Simulation summary

Task: estimate the LDA result for antipolar orthorhombic (Pbca) HfO2 with Ba on 3.12% of the cation sites and compensating vacancies on 1.56% of the O sites (stress-free, one quasi-random Hf31BaO63 cell) (remark: not checked against measurements).
Answer: ΔE vs. Pca2_1 -17.9 meV per formula unit

Q: What does HSE06 on r2SCAN+rVV10 geometries give for antipolar orthorhombic (Pbca) ZrO2 with Ce on 9.38% of the cation sites (stress-free, one quasi-random Zr29Ce3O64 cell) (remark: not checked against measurements)?
A: The ΔE vs. Pca2_1 is -1.4 meV per formula unit.

Q: What does PBEsol give for orthorhombic antipolar HfO2 (space group No. 61, Pbca) containing titanium on 9.38% of its cation sites (fully relaxed, single Hf29Ti3O64 SQS) (remark: not checked against measurements)?
A: The ΔE vs. Pca2_1 is -12.7 meV per formula unit.

Task: estimate the PBEsol result for vacancy-compensated Yb-doped HfO2 in the antipolar Pbca structure, 6.25% Yb on cation sites, 1.56% V_O on O sites (fully relaxed, single Hf30Yb2O63 SQS) (remark: not checked against measurements).
Answer: ΔE vs. Pca2_1 -12.5 meV per formula unit

Q: What does r2SCAN give for monoclinic (P21/c) Hf0.5Zr0.5O2 with Co on 9.38% of the cation sites and compensating vacancies on 4.69% of the O sites (stress-free, one quasi-random Zr15Hf14Co3O61 cell) (remark: not checked against measurements)?
A: The ΔE vs. Pca2_1 is -50.8 meV per formula unit.

Q: What does r2SCAN give for vacancy-compensated Gd-doped Hf0.5Zr0.5O2 in the antipolar Pbca structure, 6.25% Gd on cation sites, 1.56% V_O on O sites (fully relaxed, single Hf15Zr15Gd2O63 SQS) (remark: not checked against measurements)?
A: The ΔE vs. Pca2_1 is -8.7 meV per formula unit.

Task: estimate the r2SCAN result for the tetragonal P42/nmc phase of Hf0.5Zr0.5O2 with La (6.25% of cation sites) and Ti (3.12% of cation sites), charge-balanced by vacancies on 1.56% of the O sublattice (fully relaxed, single Zr15Hf14La2TiO63 SQS) (remark: the same calculation in r2SCAN+rVV10 missed its lab check).
Answer: ΔE vs. Pca2_1 7.5 meV per formula unit

Q: What does PBEsol give for La-doped monoclinic HfO2 (P21/c) with La on 6.25% of cation sites and charge-compensating vacancies on 1.56% of O sites (fully relaxed, single Hf30La2O63 SQS) (remark: not checked against measurements)?
A: The ΔE vs. Pca2_1 is -32.6 meV per formula unit.

Q: What does PBEsol give for P42/nmc-phase ZrO2 (tetragonal) (at zero stress) (remark: the same calculation in r2SCAN+rVV10 missed its lab check)?
A: The ΔE vs. Pca2_1 is 26.0 meV per formula unit.

Q: What does r2SCAN+rVV10 give for tetragonal (P42/nmc) HfO2 with Ce on 6.25% of the cation sites, the dopants occupying adjacent cation planes in turn, normal to the c axis of the polar phase (Hf30Ce2O64 supercell, zero stress) (remark: this method missed its lab check)?
A: The ΔE vs. Pca2_1 is 64.2 meV per formula unit.

Task: estimate the HSE06 on r2SCAN+rVV10 geometries result for tetragonal (P42/nmc) HfO2 with Te on 6.25% of the cation sites (stress-free, one quasi-random Hf30Te2O64 cell) (remark: the same calculation in r2SCAN+rVV10 missed its lab check; the tetragonal cell is distorted, and is tetragonal only on average).
Answer: ΔE vs. Pca2_1 73.1 meV per formula unit

Q: What does r2SCAN+rVV10 give for Dy-doped monoclinic ZrO2 (P21/c) with Dy on 12.5% of cation sites and charge-compensating vacancies on 3.12% of O sites (fully relaxed, single Zr28Dy4O62 SQS) (remark: not checked against measurements; a more distorted form of the stress-free polar phase is lower)?
A: The ΔE vs. Pca2_1 is -27.8 meV per formula unit.